Simulation summary

r2SCAN predicts that cubic ZnIn2 in Fm-3m has an unscreened plasma energy averaged over polarisation directions of 8.526 eV, a ρ0λ averaged over transport directions of 9.500 10⁻¹⁶ Ω m², a Poisson's ratio (Hill) of 0.363, a longitudinal wave velocity of the polycrystalline aggregate of 3.158 km/s, a transverse sound velocity vt of the polycrystalline aggregate of 1.463 km/s and a θD from elastic constants of 171.7 K.